{"formula": "intermetallic HfNbMo6", "sg": "#123", "xc": "DFT-PBEsol", "bulk modulus [GPa]": 241}
{"formula": "NiCuAl2", "sg": "Cm", "xc": "DFT-PBEsol", "bulk modulus [GPa]": 148}
{"formula": "Be2Cd2HgTe5", "sg": "R3m", "xc": "PET-OMat-S+D3(BJ) (machine-learned potential)", "bulk modulus [GPa]": 45}
{"formula": "NaIrSe2 (sodium iridium selenide)", "sg": "#166", "xc": "PET-OMAD-S (machine-learned potential)", "bulk modulus [GPa]": 56}
{"formula": "intermetallic MnPt5", "sg": "#65", "xc": "PET-OMat-S (machine-learned potential)", "bulk modulus [GPa]": 191}
{"formula": "cubic perovskite NbBaO3", "sg": "#221", "xc": "DFT-PBEsol", "bulk modulus [GPa]": 187}
{"formula": "intermetallic PdAuIn", "sg": "#74", "xc": "PET-OMat-S (machine-learned potential)", "bulk modulus [GPa]": 90}
{"formula": "WVCN", "sg": "#31", "xc": "DFT-PBEsol", "bulk modulus [GPa]": 377}
{"formula": "MgTeO4", "sg": "#82", "xc": "SevenNet-0 (machine-learned potential)", "bulk modulus [GPa]": 9}
{"formula": "intermetallic ZrScInAl", "sg": "#139", "xc": "PET-MAD-S 1.6 (machine-learned potential)", "bulk modulus [GPa]": 80}
{"formula": "ordered MgLaLiSi1.5Ge0.5", "sg": "#5", "xc": "DFT-PBEsol", "bulk modulus [GPa]": 63}
{"formula": "AgZn2GaO4 (silver zinc gallium oxide)", "sg": "#121", "xc": "DFT-PBEsol", "bulk modulus [GPa]": 135}
{"formula": "Cs2K2Cd4AsP3", "sg": "Cm", "xc": "DFT-PBEsol", "bulk modulus [GPa]": 31}
{"formula": "Ti5MoCo4", "sg": "P4/mmm", "xc": "EAM (force field)", "bulk modulus [GPa]": 134}
{"formula": "rock-salt TiN", "sg": "Fm-3m", "xc": "DFT-PBEsol", "bulk modulus [GPa]": 302, "experiment": "bulk modulus = 288 GPa (rock salt (B1))"}
{"formula": "ordered AuMg0.5Zn0.5", "sg": "#123", "xc": "MACE-MPA-0 (machine-learned potential)", "bulk modulus [GPa]": 93}
{"formula": "Na2SrPbBr6 (sodium strontium lead bromide)", "sg": "#146", "xc": "PET-OMAD-S (machine-learned potential)", "bulk modulus [GPa]": 19}
{"formula": "intermetallic WIr2In", "sg": "#123", "xc": "PET-MAD-S 1.6 (machine-learned potential)", "bulk modulus [GPa]": 215}
{"formula": "Zn7S3Te4", "sg": "#44", "xc": "PET-OMat-S (machine-learned potential)", "bulk modulus [GPa]": 49}
{"formula": "CsLiZnTe2", "sg": "I-4m2", "xc": "PET-OMAD-S (machine-learned potential)", "bulk modulus [GPa]": 21}
{"formula": "ordered Ta0.5Nb0.5Ru", "sg": "#74", "xc": "hybrid DFT (HSE06)", "bulk modulus [GPa]": 267}
{"formula": "HgAgPO4", "sg": "#7", "xc": "DFT-PBEsol", "bulk modulus [GPa]": 43}
{"formula": "RhAu3", "sg": "Pm-3m", "xc": "DFT (LDA)", "bulk modulus [GPa]": 214}
{"formula": "ordered Hg0.6Mg0.4Se", "sg": "#160", "xc": "SevenNet-0 (machine-learned potential)", "bulk modulus [GPa]": 44}
{"formula": "CuTaGeSi", "sg": "#129", "xc": "DFT-PBEsol", "bulk modulus [GPa]": 172}
{"formula": "Pt5Ge", "sg": "C2/m", "xc": "MACE-MPA-0 (machine-learned potential)", "bulk modulus [GPa]": 216}
{"formula": "3R-AlAgO2", "xc": "DFT-PBEsol", "bulk modulus [GPa]": 171}
{"formula": "intermetallic Sr2CuZn", "sg": "#160", "xc": "r2SCAN+D3(BJ)", "bulk modulus [GPa]": 24}
{"formula": "intermetallic AgPt3", "sg": "#47", "xc": "DFT (r2SCAN)", "bulk modulus [GPa]": 217}
{"formula": "Pb3Se4 (lead selenide)", "sg": "#12", "xc": "DFT-PBEsol", "bulk modulus [GPa]": 34}
{"formula": "ordered InAs0.8P0.2", "sg": "#44", "xc": "DFT-PBEsol", "bulk modulus [GPa]": 58}
{"formula": "intermetallic Sc3TiAu4", "sg": "#123", "xc": "DFT-PBEsol", "bulk modulus [GPa]": 124}